Cd2Sn2AsP3 (C2) was studied in r²SCAN, where its average volume per atom equals 26.2 Å³/atom.
orthorhombic Al$_2$GeSe (Pna2$_1$) was studied in r²SCAN, where its density equals 3.60 g/cm^3, its energy relative to the most stable decomposition products equals 20 meV per atom and its cohesion energy equals 3.83 eV/atom.
Within HSE, cation-ordered rock salt Li$_3$NbO$_4$ is found to have a calculated band gap of 5.65 eV.
tetragonal Al$_2$SbAs (I-42d) was studied in r²SCAN, where its calculated band gap equals 1.58 eV.
Within HSE, ScGaO3 (P63cm) is found to have a calculated minimum direct band gap of 5.07 eV, a calculated energy gap including spin-orbit interaction of 4.98 eV, a density of 4.98 g/cm^3 and an energy relative to the most stable decomposition products of 3 meV per atom.
orthorhombic Ba$_2$Lu$_2$O$_5$ (Ima2) was studied in r²SCAN, where its K$_0$ equals 98 GPa.
The (151) face of orthorhombic SrMg$_4$Ga$_2$ (Cmmm) was studied in r²SCAN, where its vacuum work function equals 3.45 eV.
orthorhombic K$_6$ZnBi$_5$ (Pmmn) was studied in r2SCAN+rVV10, where its average volume per atom equals 39.8 Å³/atom.